In2AlGaP2As2 in Ima2 / HSE06 / relative energy vs. P2 ordering 6.254 meV per atom
HfGe3O8 in Cc / optPBE-vdW (remark: doubtful: it includes the strain energy of another functional's geometry) / relative energy vs. P2 ordering 5.661 meV per atom
Hf2ZrSnS8 in P2/m / SevenNet-l3i5+D3(BJ) (machine-learned potential) / relative energy vs. P2 ordering 0.038 meV per atom